PET-OMAD-S (machine-learned potential) predicts that β-tin Si [I41/amd] (remark: doubtful: it includes the strain energy of another functional's geometry) has a relative total energy (Pm3̄m phase taken as zero) of -56.13 meV per atom.